According to harmonic transition-state theory on r²SCAN+rVV10//rev-vdW-DF2, the reaction Ru(CH3C(CH2)CC(CH2)CH3)(EtCp)* → Ru(EtCp)* + CH3C(CH2)CC(CH2)CH3* on Ru(10-11) (remark: the same calculation in rev-vdW-DF2 missed its lab check on barriers) has a log10 of the forward rate constant in s⁻¹ at 200 °C of 9.8, a log10 of the forward rate constant in s⁻¹ at 300 °C of 10.4, a log10 of the forward rate constant in s⁻¹ at 400 °C of 10.8 and a log10 kb (s⁻¹ per site, unit coverages) at 300 °C of 3.3.